Calculated properties

tetragonal MoIr5Al4 (P4/mmm) was studied in DFT (r2SCAN), where its N(E) within ~0.2 eV of EF equals 0.296 states/eV per atom.
monoclinic Au3Ag2Zn2 (C2/m) was studied in HISS, where its N(E) within ~0.2 eV of EF equals 0.218 states/eV per atom.
Within r2SCAN-L, W2Co (I4/mcm) is found to have a N(E) within ~0.2 eV of EF of 0.854 states/eV per atom.
Within r2SCAN+rVV10, the (010) surface plane of monoclinic Co2Ge3 (C2/c) (4.9 Å slab) is found to have a N(E) within ~0.2 eV of EF of 0.515 states/eV per atom.
hexagonal TaVB4 (P6/mmm) was studied in HSE12s, where its N(E) within ~0.2 eV of EF equals 0.303 states/eV per atom.
The (001) surface plane of monoclinic Y2Pt2In3 (C2/m) (13.6 Å slab) was studied in hybrid DFT (HSE06), where its N(E) within ~0.2 eV of EF equals 0.454 states/eV per atom.
Within hybrid DFT (HSE06), the (100) surface plane of orthorhombic Sc2Ru3Al (Cmmm) (6.5 Å slab) (remark: doubtful) is found to have a N(E) within ~0.2 eV of EF of 0.487 states/eV per atom.
Within HSEsol, the (11-20) surface of AuAg4In (P3m1) (5.9 Å film) (remark: doubtful) is found to have a N(E) within ~0.2 eV of EF of 0.253 states/eV per atom.
Within hybrid DFT (HSE06), a (100) film of Pt4Ni5 (about 8 Å thick ({110} on the underlying cubic axes), with Co for the outermost Ni) (remark: doubtful: the cells may be in different spin or electronic states, so their differences needn't come from the stated change) is found to have a N(E) within ~0.2 eV of EF of 0.273 states/eV per atom, a near-EF spin polarization of -9.91 % and a largest single-site spin moment (m_max) of 2.337 Bohr magnetons.
A (001)-oriented film of Co2Ni (≈10-Å-thick layer, film plane {100} in the underlying cubic frame, outermost Co exchanged for Rh) was studied in hybrid DFT (HSE06) (remark: doubtful), where its N(E) within ~0.2 eV of EF equals 0.275 states/eV per atom and its near-EF spin polarization equals -40.68 %.
Within r2SCAN+D3(BJ), the (100) surface plane of orthorhombic TiNbO4 (Pmma) (3.9 Å slab) is found to have a N(E) within ~0.2 eV of EF of 0.211 states/eV per atom, a near-EF spin polarization of 99.19 % and a largest single-site spin moment (m_max) of 0.358 Bohr magnetons.
The (10-10) surface plane of hexagonal Ca2Pd6Ge3 (P-62m) (18.9 Å slab) was studied in DFT-PBEsol, where its N(E) within ~0.2 eV of EF equals 0.452 states/eV per atom.
The (001) surface plane of orthorhombic Hf2ZrCN2 (Immm) (9.7 Å slab) was studied in DFT-PBEsol, where its N(E) within ~0.2 eV of EF equals 0.457 states/eV per atom.
CrIr2 (P-62m) was studied in PBEsol+SOC, where its N(E) within ~0.2 eV of EF equals 0.958 states/eV per atom.
Within DFT (r2SCAN), orthorhombic YNiGa2 (Cmcm) is found to have a N(E) within ~0.2 eV of EF of 0.365 states/eV per atom.
Within hybrid DFT (HSE06), the (11-20) surface of CaPtP (P-6m2) (22.1 Å film) is found to have a N(E) within ~0.2 eV of EF of 0.372 states/eV per atom.
Within hybrid DFT (HSE06), the (110) surface of MnCo5Ga4 (P4/mmm) (4.0 Å film) is found to have a N(E) within ~0.2 eV of EF of 0.201 states/eV per atom, a near-EF spin polarization of 19.36 % and a largest single-site spin moment (m_max) of 3.989 Bohr magnetons.
Within DFT-PBEsol, a (110)-oriented film of WMoPt4 (about 8 Å thick, with vanadium in place of the outermost molybdenum) is found to have a N(E) within ~0.2 eV of EF of 0.974 states/eV per atom.
Within DFT (r2SCAN), the (100) surface plane of orthorhombic MoPt2 (Immm) (9.6 Å slab) is found to have a N(E) within ~0.2 eV of EF of 0.587 states/eV per atom.
A (001) film of IrPt (about 8 Å thick, with Co for the outermost Ir) was studied in HISS, where its N(E) within ~0.2 eV of EF equals 0.356 states/eV per atom, its near-EF spin polarization equals 14.59 % and its largest single-site spin moment (m_max) equals 2.667 Bohr magnetons.
The (100) surface plane of tetragonal NbMoN (P4/nmm) (7.7 Å slab) was studied in DFT-PBEsol, where its N(E) within ~0.2 eV of EF equals 0.657 states/eV per atom.
The (100) surface plane of tetragonal CaPt2Ga2 (I4/mmm) (8.2 Å slab) was studied in DFT (r2SCAN), where its N(E) within ~0.2 eV of EF equals 0.401 states/eV per atom.
Within r2SCAN+D3(BJ), TaMo7 (R-3m) is found to have a N(E) within ~0.2 eV of EF of 0.446 states/eV per atom.
Within DFT-PBEsol, the (010) surface of IrGaAl4 (I41/amd) (10.5 Å film) is found to have a N(E) within ~0.2 eV of EF of 0.391 states/eV per atom.
Within hybrid DFT (HSE06), the (10-10) surface plane of hexagonal Nb2RuCo3 (P6_3/mmc) (12.4 Å slab) is found to have a N(E) within ~0.2 eV of EF of 0.508 states/eV per atom, a near-EF spin polarization of 7.13 % and a largest single-site spin moment (m_max) of 2.157 Bohr magnetons.
The (110) surface plane of tetragonal Ta5Mo4Pt (P4/mmm) (9.1 Å slab) was studied in DFT-PBEsol (remark: doubtful), where its N(E) within ~0.2 eV of EF equals 0.742 states/eV per atom.
The (100) surface of NbRu3 (I4/mmm) (7.7 Å film) was studied in DFT (LDA), where its N(E) within ~0.2 eV of EF equals 1.185 states/eV per atom.
The (001) surface plane of tetragonal SrIr4Ga2Ge4 (I-42m) (8.9 Å slab) was studied in hybrid DFT (HSE06), where its N(E) within ~0.2 eV of EF equals 0.339 states/eV per atom.
Within DFT-PBEsol, the (100) surface of RbCuF3 (I4/mcm) (8.8 Å film) is found to have a N(E) within ~0.2 eV of EF of 0.253 states/eV per atom.
Within hybrid DFT (HSE06), the (10-10) surface plane of rhombohedral YSc3Ni4 (R-3m) (5.1 Å slab) is found to have a N(E) within ~0.2 eV of EF of 0.561 states/eV per atom.
The (100) surface plane of tetragonal LaHf2Ir2 (I4/mmm) (8.9 Å slab) was studied in DFT (r2SCAN), where its N(E) within ~0.2 eV of EF equals 1.175 states/eV per atom.
The (010) surface plane of orthorhombic EuIrSn2 (Cmcm) (16.5 Å slab) was studied in DFT-PBEsol, where its N(E) within ~0.2 eV of EF equals 1.445 states/eV per atom, its near-EF spin polarization equals 70.85 % and its largest single-site spin moment (m_max) equals 6.831 Bohr magnetons.